Simulation summary

We ran HSE06 on r2SCAN+rVV10 geometries on a free-standing rock-salt (Fm-3m) MgO(110) slab with 7 cation layers (bare) (remark: not checked against measurements) and found that its specific surface energy (mean of both faces) is 2.41 J m⁻², its energy relative to the bulk rock salt (Fm-3m) phase is 532.3 meV per cation and its absolute difference in E_vac between the top and bottom surfaces is 0.00 eV. We ran LDA on r2SCAN+rVV10 geometries on a slab model of the orthorhombic Pca21 Hf₀.₅Zr₀.₅O₂ (110) surface (free-standing, 8 cation layers) (polar axis c, Hf and Zr in alternate planes, at +1.5% biaxial strain, bare) (remark: not checked against measurements) and found that its specific surface energy (mean of both faces, relative to the equally strained crystal) is 1.71 J m⁻², its ΔE vs. unstrained bulk m-phase (P21/c) is 592.2 meV per cation, its bulk energy change from the unstrained monoclinic (P21/c) phase to the parent crystal at the slab's strain is 87.0 meV per cation and its absolute difference in E_vac between the top and bottom surfaces is 0.00 eV.